Calculated properties

Within r2SCAN with half a core hole, an O atom (of a hydroxyl; neighbours Ga at 1.92 Å (which has 4 O), In at 2.15 Å (5 O); H at 0.973 Å; 0.97 Å from the defect) at interstitial H (charge +1; as a hydroxyl; nearest metals Ga at 2.6 Å, In at 2.8 Å, Ga at 2.9 Å, Zn at 3.0 Å and Zn at 3.4 Å) in low-density amorphous structure of InGaZnO4 at 4.75 grams per cubic centimetre (remark: such values missed their lab check; a learned potential made the glass) is found to have a shift of the onset of the O K-edge absorption (relative to the same atom without the defect) of 2.57 eV and a shift of the centroid of the O K-edge absorption (relative to the same atom without the defect) of 1.28 eV.